Calculated properties

Q: What does GFN1-xTB (tight binding) give for SnGeSi (C2/m) ((100) plane strained biaxially by -2.4%, remaining dimensions unchanged)?
A: The E_strain is 15.73 meV atom⁻¹ and the average in-plane stress (tensile positive) is -4.212 GPa.

Task: estimate the DFT (PBEsol) result for InGa2AlO6 (R-3) (-0.75% isotropic strain within the (0001) plane).
Answer: E_strain 1.794 meV atom⁻¹ and average in-plane stress (tensile positive) -3.669 GPa